Compound; Case; Functional; Remark; Activation barrier for the back reaction starting from separately adsorbed products [eV]
CH₃CH₂OH* → CH₃CHOH* + H* on Ir(111) precovered with 1.9 hfac nm⁻²; 1.61 nm² cell, hfac: hexafluoroacetylacetonate; RPBE//rev-vdW-DF2; the barrier may be too high, as the path starts above the reactants' lowest state; 0.41